DFT results

We ran LAK on r²SCAN geometries on an O atom (bonded to 2 In, 1 Ga and 1 Zn at 1.94 to 2.31 Å) in am-InGaZnO4 (quenched, defect-free, sample ID 1) (remark: such values missed their lab check; a learned potential made the glass) and found that its quadrupole coupling C_Q of ¹⁷O is 1.65 MHz.